## HfCp(NMe2)3 adsorbed on amorphous SiO2 with 4.1 OH per nm², undissociated, 0.69 molecules/nm²
r2SCAN+rVV10 results
remark: this method missed its lab check; one small patch, and a learned potential made the glass; the surface is metastable, as it has a lower form; at best metastable, as a reacted form is lower in r2SCAN+rVV10
adsorption energy (negative if bound): -1.32 eV